Sr4In2Au6Sn3Ge5 (Fmm2) by PET-OMAD-S (machine-learned potential) → S-wave velocity of the polycrystalline material 1.479 km/s, Debye temperature derived from elastic moduli 174.8 K
Hf₃Co₆B₃Si₂Ge (Fmm2) by PET-OMat-S (machine-learned potential) → S-wave velocity of the polycrystalline material 3.451 km/s, Debye temperature derived from elastic moduli 500.6 K